Task: estimate the r2SCAN result for Zr substituting for Ta (site 3 of 3) in Ta5Mo3 (space group C2/m) (1 in 15).
Answer: length of lattice vector a 10.32 Å, cell length b 3.228 Å, lattice parameter c 9.296 Å, average distance from the dopant site to its 14 nearest neighbors 3.027 Å and change in average atomic volume 0.898 %

Task: estimate the r2SCAN result for a Tl_Al center in AuAl (space group P-31m) (1 in 18).
Answer: length of lattice vector a 7.443 Å, lattice parameter c 4.814 Å, average distance from the dopant site to its 5 nearest neighbors 2.817 Å and change in average atomic volume 2.340 %

Q: What does r2SCAN give for AcYTl2Se4 (space group P2/m)?
A: The length of lattice vector a is 7.584 Å, the cell length b is 4.367 Å and the lattice parameter c is 8.107 Å.

Task: estimate the HSE06 result for a Mn_Mg center in MgAl2O4 (space group I41/amd) (1 in 4).
Answer: length of lattice vector a 5.734 Å, lattice parameter c 8.110 Å, average distance from the dopant site to its 4 nearest neighbors 1.995 Å and change in average atomic volume 1.155 %

Q: What does PBEsol give for Se substituting for V in CaV2O6 (space group C2/m) (1 in 6)?
A: The length of lattice vector a is 10.57 Å, the cell length b is 3.635 Å, the lattice parameter c is 7.196 Å, the average distance from the dopant site to its 5 nearest neighbors is 1.883 Å and the change in average atomic volume is 0.501 %.

Task: estimate the r2SCAN result for a Zn_Mg center in MgIrP (space group Pnma) (1 in 8).
Answer: length of lattice vector a 6.378 Å, cell length b 3.854 Å, lattice parameter c 7.214 Å, average distance from the dopant site to its 13 nearest neighbors 2.883 Å and change in average atomic volume -0.190 %

Q: What does r2SCAN give for K2AgAuS2 (space group Amm2)?
A: The length of lattice vector a is 9.185 Å, the cell length b is 4.369 Å, the lattice parameter c is 7.605 Å, the theoretical density is 4.866 g cm⁻³, the mean NN distance is 2.717 Å and the average nearest-neighbor distance around S (CN = 3) is 2.538 Å.

Q: What does r2SCAN give for Sc6WSi7 (space group C2) (middle pair)?
A: The length of lattice vector a is 13.73 Å, the cell length b is 9.727 Å, the lattice parameter c is 8.569 Å and the minimum distance between the two tungsten atoms is 4.144 Å.

Task: estimate the r2SCAN result for La2CuSi2 (space group C2/m).
Answer: length of lattice vector a 11.23 Å, cell length b 4.263 Å and lattice parameter c 10.84 Å

Q: What does r2SCAN give for an Al_Ga center (next to 1 As and 3 Sb) in ordered GaAs0.5Sb0.5 (space group Pmn21) (1 in 16)?
A: The length of lattice vector a is 4.176 Å, the cell length b is 8.359 Å, the lattice parameter c is 5.889 Å, the average distance from the dopant site to its 4 nearest neighbors is 2.594 Å and the change in average atomic volume is 0.135 %.

Task: estimate the PBEsol result for NiSn4 (space group P4/nbm).
Answer: length of lattice vector a 6.256 Å, lattice parameter c 5.684 Å, theoretical density 7.966 g cm⁻³, mean NN distance 2.703 Å and minimum distance between any two atoms 2.703 Å

Q: What does HSE06 give for CsAu2P (space group Cmcm)?
A: The length of lattice vector a is 4.584 Å, the cell length b is 14.79 Å, the lattice parameter c is 7.648 Å, the theoretical density is 7.146 g cm⁻³, the mean NN distance is 2.700 Å and the minimum distance between any two atoms is 2.357 Å.

Q: What does r2SCAN give for BaYB12 (space group Fm-3m)?
A: The length of lattice vector a is 8.346 Å.

Task: estimate the r2SCAN result for Al substituting for Fe in FeF2 (space group Pa-3) (1 in 16).
Answer: length of lattice vector a 5.095 Å, average distance from the dopant site to its 6 nearest neighbors 1.831 Å and change in average atomic volume 0.171 %

Q: What does r2SCAN give for a Hf_Ti center in Sr3Ti2AlO9 (space group P-3m1) (1 in 6)?
A: The length of lattice vector a is 5.507 Å, the lattice parameter c is 6.749 Å, the average distance from the dopant site to its 6 nearest neighbors is 2.041 Å and the change in average atomic volume is 1.870 %.

Task: estimate the r2SCAN result for Pb5Sn2Se7 (space group C2/m).
Answer: length of lattice vector a 7.512 Å, cell length b 30.38 Å and lattice parameter c 4.336 Å

Task: estimate the r2SCAN result for Ta2Mn3Ni (space group R-3m).
Answer: length of lattice vector a 4.677 Å, lattice parameter c 12.12 Å, theoretical density 12.70 g cm⁻³, mean NN distance 2.493 Å and average nearest-neighbor distance around Mn (CN = 6) 2.369 Å

Q: What does r2SCAN give for Sn substituting for As (site 2 of 2) in Ca8As5S (space group I-4) (1 in 10)?
A: The length of lattice vector a is 8.885 Å, the lattice parameter c is 9.142 Å and the change in average atomic volume is 3.061 %.

Task: estimate the r2SCAN result for a Zn_Al center (5-fold site) in Y3Ag3Al8 (space group C2/m) (1 in 16).
Answer: length of lattice vector a 13.43 Å, cell length b 9.719 Å, lattice parameter c 4.364 Å, average distance from the dopant site to its 5 nearest neighbors 2.605 Å and change in average atomic volume -0.514 %

Task: estimate the r2SCAN result for Ti6InSb2 (space group P-62m).
Answer: length of lattice vector a 7.273 Å and lattice parameter c 3.735 Å

Q: What does r2SCAN give for Pd3Au3Ag3In5Sn (space group R3) (remark: doubtful: the k-mesh, or the interpolation on it, may be too coarse)?
A: The length of lattice vector a is 7.828 Å and the lattice parameter c is 16.97 Å.

Task: estimate the PBEsol result for a Ga_Si center (site 3 of 4) in Pt3Ni3Ge2Si4 (space group Pmm2) (1 in 16).
Answer: length of lattice vector a 3.280 Å, cell length b 3.345 Å, lattice parameter c 14.73 Å, average distance from the dopant site to its 6 nearest neighbors 2.511 Å and change in average atomic volume 0.266 %

Task: estimate the HSE06 result for In3Ga3PSb5 (space group Cm).
Answer: length of lattice vector a 14.58 Å, cell length b 4.407 Å, lattice parameter c 12.47 Å and angle β between the conventional lattice vectors a and c 115.1 deg

Task: estimate the r2SCAN result for Al substituting for Zn in CdZnTe2 (space group R3m) (1 in 7).
Answer: length of lattice vector a 4.497 Å, lattice parameter c 22.11 Å, average distance from the dopant site to its 4 nearest neighbors 2.700 Å and change in average atomic volume 1.433 %